Calculated properties

According to DFT-HSE06, LaIr2Al3 [P6/mmm] has a density of states within about 0.4 eV of the Fermi level of 0.368 states/eV per atom.
At the AM05 level, an Au atom occupying a Pd lattice site (Au_Pd) in BaLaPd2Ga2 [P-3m1] (1 in 8) shows a density of states within about 0.4 eV of the Fermi level of 0.827 states/eV per atom.
According to DFT-PBEsol, BaAgF6 [C2/m] has a density of states within about 0.4 eV of the Fermi level of 0.458 states/eV per atom.
According to GFN1-xTB (tight binding), Ge10Si5C [P1] has a density of states within about 0.4 eV of the Fermi level of 0.107 states/eV per atom.
At the DFT (LDA) level, Mg2RhAl3 [R-3m] shows a density of states within about 0.4 eV of the Fermi level of 0.346 states/eV per atom.
At the DFT-HSE06 level, a neutral native Ga interstitial (Ga_i) in Y6GaBi2 [P-62m] (27-atom cell) shows a density of states within about 0.4 eV of the Fermi level of 0.791 states/eV per atom.
At the DFT (LDA) level, ScCoGa3 [Pm-3m] shows a density of states within about 0.4 eV of the Fermi level of 0.488 states/eV per atom.
According to DFT (LDA), a neutral vacant La site (Va_La) (site 1 of 2) in La6NSe3S2 [C2/m] (36-atom cell) has a density of states within about 0.4 eV of the Fermi level of 0.375 states/eV per atom.
At the r2SCAN+SOC level, a neutral vacant Nb site (Va_Nb) in VTa2NbC4 [I-4m2] (32-atom cell) shows a density of states within about 0.4 eV of the Fermi level of 0.348 states/eV per atom.
At the DFT (LDA) level, W substituting for Mo (next to 4 Mo and 12 Ru) in Ti3Mo3Ru7 [R3m] (1 in 12) shows a density of states within about 0.4 eV of the Fermi level of 1.190 states/eV per atom.
According to DFT-r2SCAN, Sn substituting for Si in LaMo2Si2C [P4/mmm] (1 in 8) has a density of states within about 0.4 eV of the Fermi level of 0.483 states/eV per atom.
At the TM level, Ba2In5Ga3 [P-4m2] shows a density of states within about 0.4 eV of the Fermi level of 0.309 states/eV per atom.
According to vdW-DF2, a neutral vacant Mg site (Va_Mg) (site 3 of 3) in Mg5RhCu4 [P4/mmm] (40-atom cell) has a density of states within about 0.4 eV of the Fermi level of 0.341 states/eV per atom.
At the DFT-PBEsol level, a neutral In-on-Te antisite (In_Te) in Y10In3Te3 [P-62m] (32-atom cell) shows a density of states within about 0.4 eV of the Fermi level of 0.874 states/eV per atom.
According to DFT (LDA), CaSn2P2 [R-3m] has a density of states within about 0.4 eV of the Fermi level of 0.137 states/eV per atom.
According to SOGGA11, a Cd atom occupying a Si lattice site (Cd_Si) (next to 3 Co and 6 Ti) in TiCoSi [P-62m] (1 in 9) (remark: doubtful: the average over energy may be far from the value at the Fermi level itself, and can even change the other way) has a density of states within about 0.4 eV of the Fermi level of 0.739 states/eV per atom.
According to SOGGA11, WGeSi [P4mm] has a density of states within about 0.4 eV of the Fermi level of 0.181 states/eV per atom.
At the optPBE-vdW level, a La atom occupying a Ca lattice site (La_Ca) (site 2 of 3) in SrCa6Mg2 [P4/mmm] (1 in 24) shows a density of states within about 0.4 eV of the Fermi level of 1.211 states/eV per atom.
According to DFT-HSE06, Na8Cu5O10 [Cm] has a density of states within about 0.4 eV of the Fermi level of 0.002 states/eV per atom and a largest spin moment on one atom of 0.693 μB.
According to SCAN+rVV10, Fe substituting for Al in V3Al [Pm-3n] (1 in 8) has a density of states within about 0.4 eV of the Fermi level of 1.115 states/eV per atom, a spin polarisation near the Fermi level of -11.95 %, a net spin moment of the cell of 10.77 μB and a largest spin moment on one atom of 1.872 μB.
At the DFT-PBEsol level, a neutral Ti-on-Hf antisite (Ti_Hf) in HfTiGe [P4/nmm] (24-atom cell) shows a density of states within about 0.4 eV of the Fermi level of 0.785 states/eV per atom.
At the DFT-PBEsol level, Zr2RuPd [P4/mmm] shows a density of states within about 0.4 eV of the Fermi level of 0.847 states/eV per atom.
At the DFT-r2SCAN level, a C atom occupying an As lattice site (C_As) (site 1 of 2) in ordered NbAs0.25P0.75 [Cm] (1 in 4) (remark: doubtful: the average over energy may be far from the value at the Fermi level itself, and can even change the other way) shows a density of states within about 0.4 eV of the Fermi level of 0.337 states/eV per atom.
According to DFT-HSE06, a neutral vacant Ni site (Va_Ni) (site 1 of 3) in CoNi3Ge4 [Pm] (32-atom cell) has a density of states within about 0.4 eV of the Fermi level of 0.222 states/eV per atom.